Simulation summary

Crystal, Space group, System, Theory, Remark, Substitution energy E_sub [eV]
Co₂PtPdSi₂, P4̄m2, "Pd-site In (In_Pd), 1/4 substitution", PET-OMat-S (machine-learned potential), -, 1.86
SnGeTiSiO8, Imm2, "N substituting for O (next to 1 Ge, 1 Si and 1 Ti), 1 in 24", DFT (PBEsol), -, 4.53
magnesium metasilicate (MgSiO₃), C2/m, "Mg-site Al (Al_Mg), 1/6 substitution", SevenNet-l3i5 (machine-learned potential), doubtful: it relaxed to a cell whose proportions differ from the given one's by over 8%, 0.94
NiAl3, Cmmm, "Cd substituting for Al (next to 10 Al and 2 Ni), 1 in 24", MACE-MPA-0 (machine-learned potential), -, 0.99